DFT results

crystal, space group, theory, result
ZnAlPTe, R3m, PET-OMat-S (machine-learned potential), shear modulus (Hill average) 30.25 GPa; Young's modulus (Hill average) 77.61 GPa; elastic constant C11 108.3 GPa; elastic constant C12 37.60 GPa; elastic constant C13 31.60 GPa; elastic constant C33 118.0 GPa
rhombohedral Sn4MgSe5, R-3m, PET-OMat-S (machine-learned potential), shear modulus (Hill average) 22.95 GPa; Young's modulus (Hill average) 59.60 GPa; elastic constant C11 73.78 GPa; elastic constant C12 29.72 GPa; elastic constant C13 40.96 GPa; elastic constant C33 73.84 GPa
trigonal AlGaAsSb, P3m1, PBEsol, shear modulus (Hill average) 34.06 GPa; Young's modulus (Hill average) 86.11 GPa; elastic constant C11 112.2 GPa; elastic constant C12 40.72 GPa; elastic constant C13 28.29 GPa
monoclinic In6PSb2As3, C2, PET-MAD-S 1.6 (machine-learned potential), shear modulus (Hill average) 23.61 GPa; Young's modulus (Hill average) 61.58 GPa; highest zone-centre vibration of the computed cell 286.8 cm⁻¹; energy of mixing from In6PAs5 and In6PSb5 in the C222 structure 14.47 meV/atom; Poisson's ratio (Hill average) 0.304; Vickers hardness (empirical estimate) 3.566 GPa